First-principles data

NiFe (10-10) (R-3m), 4.3 Å thick layer | PBEsol | mean nearest-neighbour distance: 2.371 Å | separation of the film's two opposite outermost atomic planes: 3.284 Å | shortest interatomic distance: 2.324 Å
Ge2N2O (Cmc21), (010) surface, 8.7 Å film | PBEsol | mean nearest-neighbour distance: 1.787 Å | separation of the film's two opposite outermost atomic planes: 7.293 Å | shortest interatomic distance: 1.740 Å
In3Te4 (R-3m), sheet, 2 layers | PBE+D3(BJ) | mean nearest-neighbour distance: 2.943 Å | out-of-plane distance between the outermost atoms: 23.94 Å | average interlayer distance d: 13.37 Å
CuPt-ordered Ga0.5In0.5As (11-20) (R3m), 4.2 Å thick layer | r²SCAN | mean nearest-neighbour distance: 2.451 Å | separation of the film's two opposite outermost atomic planes: 2.792 Å | shortest interatomic distance: 2.393 Å
lead sesquioxide (010) (Cmcm), 11.1 Å thick layer | PBEsol | mean nearest-neighbour distance: 2.220 Å | separation of the film's two opposite outermost atomic planes: 10.21 Å | shortest interatomic distance: 2.171 Å
CdAs (010) (Pbca), 11.7 Å thick layer | PBEsol | mean nearest-neighbour distance: 2.547 Å | separation of the film's two opposite outermost atomic planes: 9.477 Å | shortest interatomic distance: 2.453 Å
hcp cadmium (10-11) (P63/mmc), 14.3 Å thick layer | PBE | mean nearest-neighbour distance: 3.004 Å | shortest interatomic distance: 3.004 Å
Pd4Co2Si3 (010) (Amm2), 20.6 Å thick layer | PBEsol | mean nearest-neighbour distance: 2.334 Å | separation of the film's two opposite outermost atomic planes: 19.46 Å | shortest interatomic distance: 2.255 Å